First-principles data

1. pristine Mo(110), ordered monolayer of the thiol C8H18S (R-SH → RS* + ½ H2, R = octyl), 4.09 molecules/nm², 2 per cell: r²SCAN+rVV10 on rev-vdW-DF2 geometries (remark: not checked against measurements) reaction energy per molecule (from the uncoated surface and the gas, negative if favourable) -3.27 eV, work function of the uncoated surface 4.77 eV
2. a free-standing (001) film of 6 cation layers cut from polar orthorhombic (Pca21) Hf0.5Zr0.5O2, polar axis c, Hf and Zr in alternate planes, with 2 NH3 taken up on each face per 26 Å² cell, faces named by its polarization as cut: one-shot HSE06 on r²SCAN+rVV10 orbitals and geometries (remark: not checked against measurements; the film left that phase as it relaxed, and what it became depends on the search) excess energy per surface area (mean of both faces, relative to the crystal and free NH3 at 0 K) 0.653 J/m², energy relative to the bulk monoclinic (P21/c) phase and free NH3 at 0 K 246.4 meV per cation
3. H-terminated Si(100)-(2×1), one H per surface dimer atom, reaction MoOF4 → MoOF4* (in which the surface's Si-H bond parts), surface cell area 1.18 nm², p = 10 Pa: transition-state theory on rev-vdW-DF2//r²SCAN+rVV10 (remark: this method missed its lab check on sticking probabilities; a higher saddle may lie on the way; a spin crossing wasn't calculated; an electron probably moves on adsorption; its electronic state is in doubt; other bonds change too; the path was followed in a higher electronic state; with estimated vibrations) log10 of the net rate per site in s⁻¹, ignoring competing reactions (150 °C) -10.7, log10 of the net rate per site in s⁻¹, ignoring competing reactions (250 °C) -8.7, log10 of the net rate per site in s⁻¹, ignoring competing reactions (350 °C) -8.6, log10 of the net rate per site in s⁻¹, ignoring competing reactions (450 °C) -9.1
4. Ru (P63/mmc), free-standing 0.68 nm thick (11-20) film, 5 atomic layers, 300 K, current along [0001]: RPBE on rescaled r²SCAN geometries (remark: not checked against measurements; functionals differ widely on its moments) ballistic conductance per width 11.9 G₀/nm, ballistic conductance per cross-sectional area 1.35 ×10¹⁵ S/m², ratio to the bulk's ballistic conductance per area 0.816, ratio to the bulk's conductivity (at the same constant relaxation time) 0.437, share of the ballistic conductance in the majority spin channel 51 %
5. In-Ga-Zn oxide (amorphous, 5:1:3 metal atomic ratio), In atom (bonded to 6 O; to 5 O without the defect; 3.76 Å from the defect) at an O vacancy (charge 0; the missing O was bonded to 2 In and 1 Zn; nearest metals In at 1.4 Å, In at 2.1 Å, Zn at 2.2 Å, In at 3.2 Å and Zn at 3.3 Å): r2SCAN (remark: not checked against measurements; a learned potential made the glass; with the core hole its sign may differ) initial-state In 1s binding-energy shift (relative to its element's mean in the defect-free film) -0.06 eV, initial-state In 1s binding-energy shift (relative to the same atom without the defect) -0.12 eV
6. a-Si3N4 surface bearing 4.3 NH2 groups and 4.3 NH groups per nm², tetrakis(tert-butoxo)hafnium adsorbed on a full inhibitor layer of acetylacetone (enol) (bound by Hacac + NH2* → C5H7O2* + NH3; 3.4 per nm²), less one molecule per cell,, surface cell area 1.16 nm², p = 10 Pa: transition-state theory on r²SCAN+rVV10 (remark: not checked against measurements; crowded by its periodic images; one patch of a glass that a learned potential made; the slab has a lower form; with estimated vibrations) log10 of the equilibrium fractional coverage by the intact molecule, ignoring reactions (250 °C) -6.1
7. gas-phase reaction Mo(CO)5(N2) → Mo(CO)4(N2) + CO: a collision-limit estimate on ωB97M-V//PBE0-D3(BJ) (remark: not checked against measurements) log10 of an upper bound on the high-pressure rate constant in s⁻¹ (200 °C) 2.0, log10 of an upper bound on the high-pressure rate constant in s⁻¹ (300 °C) 4.9, log10 of an upper bound on the high-pressure rate constant in s⁻¹ (400 °C) 6.9
8. gaseous FeH2, name: iron dihydride: ωB97M-V//ωB97X-D3(BJ) change in the cation's energy on relaxing from the neutral's geometry (the cation is rearranged) -2.54 eV, change in the anion's energy on relaxing from the neutral's geometry 0.00 eV